[PBEsol on HSE06 geometries] zincite (zinc(II) oxide), copper substitutional on zinc adjacent to the zinc vacancy, charge -1, spin 1, about Cs symmetry, nucleus: Zn with 4 O at 1.95 to 2.03 Å, 3.22 Å from the atom with the most spin, mean of 2 alike: C_Q(⁶⁷Zn) = 8.60 MHz, integrated spin magnetization in the atom's Voronoi volume = 0.008 electrons
[HSE06] IGZO (InGaZnO4) [No. 10], aluminum substitutional on zinc adjacent to the indium vacancy, Ga and Zn ordered in rows, charge -1, spin 1/2, on the In site with 6 O at a mean 2.19 Å, about Cs symmetry, nucleus: Zn with 5 O at 1.96 to 2.22 Å, 2.02 Å from the atom with the most spin: C_Q(⁶⁷Zn) = -8.24 MHz, EFG asymmetry parameter η = 0.52, integrated spin magnetization in the atom's Voronoi volume = 0.006 electrons, s-projected spin magnetization within the atom's PAW sphere = -0.004 electrons, p-projected spin magnetization within the atom's PAW sphere = -0.004 electrons, atomic d spin population ρ_d (PAW sphere) = 0.014 electrons